Calculated properties

With r2SCAN+rVV10 with HSE06 band edges, we obtain for the MgSe(100) (Fm-3m)/YN(100) (Fm-3m) heterointerface a valence band discontinuity ΔE_v (positive if higher in MgSe) of -0.725 eV and a conduction band discontinuity ΔE_c (positive if higher in MgSe) of 0.747 eV.
Calculations on ZrC(100) (Fm-3m) on a HoN(100) (Fm-3m) substrate, lattice match 2 with r2SCAN+rVV10 with HSE06 band edges (remark: this method failed a lab check: a barrier's change between two metals on one substrate; 4f levels left out) yield an electron barrier height of 0.293 eV and a hole barrier height of 0.536 eV.
Calculations on P-43n Ag3PO4(100) on P4/nmm AgLaOS(001) with r2SCAN+rVV10 yield a shortest nearest-neighbor distance across the interface of 2.24 Å and an interface dipole of 1.15 eV.
Calculations on the CeO2(111) (Fm-3m)/Ag3PSe4(010) (Pmn2_1) heterointerface with r2SCAN+rVV10 with HSE06 band edges yield a valence band discontinuity ΔE_v (positive if higher in CeO2) of -1.94 eV and a conduction band discontinuity ΔE_c (positive if higher in CeO2) of 0.211 eV.
Calculations on a film of LiOH(001) (P4/nmm) on CaMg2Bi2(0001) (P-3m1) with r2SCAN+rVV10 yield a work per unit area to separate the interface into two free surfaces of 0.479 J m⁻², a shortest nearest-neighbor distance across the interface of 2.04 Å and an interface dipole of -2.98 eV.
With r2SCAN+rVV10, we obtain for C2/c Nb2O5(100) on Pmc21 AlInN2(010) [wurtzite (10-10)] a work per unit area to separate the interface into two free surfaces of 1.27 J m⁻², a shortest nearest-neighbor distance across the interface of 2.10 Å and an interface dipole of 1.41 eV.
Calculations on cubic OSc6Sn2 [#225] with r2SCAN yield a total magnetic moment per atom of 0.50 μ_B/atom.
Calculations on the SrIn2O4(001) (Pnma)/Si(111) (Fd-3m) heterointerface with r2SCAN+rVV10 with HSE06 band edges yield a valence band discontinuity ΔE_v (positive if higher in SrIn2O4) of -3.06 eV and a conduction band discontinuity ΔE_c (positive if higher in SrIn2O4) of -0.684 eV.
With r2SCAN+rVV10, we obtain for a film of Pb(110) (Fm-3m) on La2O3(110) (Ia-3) (remark: this method failed a lab check: work of separation) a work per unit area to separate the interface into two free surfaces of 0.628 J m⁻².
With r2SCAN+rVV10, we obtain for Au(111)/1L-SnS an energy per unit area to separate the interface into unrelaxed slabs of 0.908 J m⁻², a height of the monolayer above the substrate surface of 2.67 Å, a contact work function of 5.26 eV and a sheet-induced vacuum level shift of -0.921 eV.
With r2SCAN+rVV10, we obtain for Ni(111) on Ti-ended PbTiO3(100) (tetragonal perovskite structure) (remark: this method failed a lab check: a work of adhesion's change between two substrates) a reversible work per unit area to separate the interface into two free surfaces of 1.71 J m⁻², a work of adhesion (lesser of the work of separation and twice the metal surface energy) of 1.71 J m⁻² and an equilibrium contact angle of 108 deg.
Calculations on a film of ScPt3(111) (Pm-3m) on LiO(0001) (P6_3/mmc) with r2SCAN+rVV10 yield a shortest nearest-neighbor distance across the interface of 1.92 Å and an interface dipole of 2.01 eV.
With r2SCAN+rVV10, we obtain for a film of Cu2ZnSnSe4(100) (I-4) on Ga2AsP(100) (P-4m2) [zincblende (110)] a work per unit area to separate the interface into two free surfaces of 0.731 J m⁻², a shortest nearest-neighbor distance across the interface of 2.23 Å and an interface dipole of -0.0904 eV.
Calculations on a Ru2Si/ZnSe(110) Schottky junction with r2SCAN yield a specific interface energy γ_i of 1.02 J m⁻².
Calculations on a film of KF(100) (Fm-3m) on GaAs(100) (F-43m) with r2SCAN+rVV10 yield a work per unit area to separate the interface into two free surfaces of 0.417 J m⁻², a shortest nearest-neighbor distance across the interface of 1.93 Å and an interface dipole of -1.83 eV.
With r2SCAN+rVV10, we obtain for I4/mcm CuAl2(110) on R-3m Bi2Te2Se(0001) a shortest nearest-neighbor distance across the interface of 2.85 Å and an interface dipole of 0.157 eV.
With r2SCAN+rVV10, we obtain for a film of FeAl6(100) (Cmcm) on MoS2(0001) (R3m), lattice match 2 (remark: this method failed a lab check: work of separation) a work per unit area to separate the interface into two free surfaces of 0.694 J m⁻².
With r2SCAN+rVV10 with HSE06 band edges, we obtain for the La2O3(0001) (P-3m1)/KLaTe2(10-14) (R-3m) heterointerface a valence band discontinuity ΔE_v (positive if higher in La2O3) of -2.03 eV and a conduction band discontinuity ΔE_c (positive if higher in La2O3) of 1.29 eV.
Calculations on a film of BN(110) (F-43m) on GaP(110) (F-43m) with r2SCAN+rVV10 yield a work per unit area to separate the interface into two free surfaces of 0.382 J m⁻², a shortest nearest-neighbor distance across the interface of 1.84 Å and an interface dipole of 0.578 eV.
Calculations on Pm-3m ScAl3(100) on P-6m2 WC(10-10) with r2SCAN+rVV10 yield a work per unit area to separate the interface into two free surfaces of 4.31 J m⁻², a shortest nearest-neighbor distance across the interface of 2.12 Å and a ΔΦ (ScAl3 relative to WC) of -1.11 eV.
Calculations on a film of KAuO2(001) (Pmmm) on MoS2(0001) (P6_3/mmc) with r2SCAN+rVV10 yield a work per unit area to separate the interface into two free surfaces of 0.267 J m⁻², a shortest nearest-neighbor distance across the interface of 3.19 Å and an interface dipole of -2.41 eV.
With r2SCAN+rVV10, we obtain for a film of LaTe(100) (Fm-3m) on NiSi(001) (Pnma) a work per unit area to separate the interface into two free surfaces of 1.71 J m⁻², a shortest nearest-neighbor distance across the interface of 2.84 Å and a ΔΦ (LaTe relative to NiSi) of -1.68 eV.
Calculations on a film of Pb(111) (Fm-3m) on SrMg2Sb2(0001) (P-3m1) with r2SCAN+rVV10 (remark: this method failed a lab check: work of separation) yield a work per unit area to separate the interface into two free surfaces of 0.656 J m⁻².
With r2SCAN, we obtain for BaTi4O9 [Pmmn] a formation energy of -3.39 eV per atom.
With r2SCAN, we obtain for a Ru/Si(111) Schottky junction a specific interface energy γ_i of -0.343 J m⁻².
Calculations on the polar orthorhombic hafnia-structured HfO2(210)–Ir(001) interface with r2SCAN+rVV10 (remark: this method failed a lab check: a work of adhesion's change between two substrates) yield a reversible work per unit area to separate the interface into two free surfaces of 2.05 J m⁻², a work of adhesion (lesser of the work of separation and twice the metal surface energy) of 2.05 J m⁻² and an equilibrium contact angle of 115 deg.
Calculations on I-4 Ni3P(101) on P-31m CaSb2O6(11-20) with r2SCAN+rVV10 (remark: this method failed a lab check: work of separation) yield a work per unit area to separate the interface into two free surfaces of 1.87 J m⁻².
Calculations on a film of La2Si2O7(001) (P2_1/c) on GeS(100) (Pnma) with r2SCAN+rVV10 yield a work per unit area to separate the interface into two free surfaces of 0.489 J m⁻², a shortest nearest-neighbor distance across the interface of 1.94 Å and an interface dipole of 0.390 eV.
Calculations on Ga(010) on Li3PO4(110) (lithiophosphate structure) with r2SCAN+rVV10 with HSE06 band edges yield an electron barrier height of 4.85 eV.
With r2SCAN+rVV10, we obtain for Pm-3m LaPb3(111) on Fm-3m Co2FeAl(111) a work per unit area to separate the interface into two free surfaces of 2.34 J m⁻², a shortest nearest-neighbor distance across the interface of 2.58 Å and a ΔΦ (LaPb3 relative to Co2FeAl) of -0.351 eV.
Calculations on a film of BN(0001) (P6_3/mmc) on PbS(100) (Fm-3m) with r2SCAN+rVV10 yield a work per unit area to separate the interface into two free surfaces of 0.371 J m⁻², a shortest nearest-neighbor distance across the interface of 3.45 Å and an interface dipole of -0.249 eV.
Calculations on CuAl(11-2) (C2/m) on a ZrO2(100) (P4_2/nmc) substrate with r2SCAN+rVV10 with HSE06 band edges (remark: this method failed a lab check: a barrier's change between two metals on one substrate) yield an electron barrier height of 1.08 eV and a hole barrier height of 4.61 eV.